Computed values

| formula | space group | theory | density of states within about 0.2 eV of the Fermi level [states/eV per atom] |
|---|---|---|---|
| Bi₂SbTe₂S | P3̄m1, No. 164 | r²SCAN | 0.575 |